| formula | theory | remark | migration barrier of the pair of substitutional Al and a vacancy on Ir sites (along [-111]) [eV] | migration barrier of the pair of substitutional Al and a vacancy on Ir sites (along [1-45]) [eV] | migration barrier of the Al interstitial or interstitialcy (along [-111]) [eV] | migration barrier of the Al interstitial or interstitialcy (along [1-45]) [eV] |
|---|---|---|---|---|---|---|
| Al transport along the Σ7 symmetric tilt grain boundary of fcc Ir (boundary plane (321), tilt axis [-111]) | RPBE | the same calculation in r2SCAN missed its lab check | 1.29 | 1.41 | 2.16 | 2.50 |